Calculated properties

We ran a mean-field microkinetic model on rev-vdW-DF2 (worse than guessing on published processes) on thermal ALD of Ni on Ni(111) from Ni(acac)2, then HI, then H2 (doses: 10 Pa for 2 s then 100 Pa for 10 s then 100 Pa for 10 s, with 5 s purges, acac: acetylacetonate) (remark: this model missed its lab check; may miss an oxide, with no Hubbard U; the model has no sink for the precursor's carbon, so any that stays limits growth; no growth of Ni; that may be false, as this functional puts deposition too far uphill) and found that its net growth per cycle of nickel at a deposition temperature of 200 °C is 0.11 atoms/nm².